DFT results

Compound, Space group, System, Functional, Result
CoNiCu₃, #160, "(11-20) surface plane, 3.7-Å-thick slab", r²SCAN, surface energy 2.11 J/m^2
AlB2-type YB₂, -, "point defect Pb(Y), 1/8 substitution", LDA, electronic density of states near the Fermi level (within about 0.4 eV) 0.331 states/eV per atom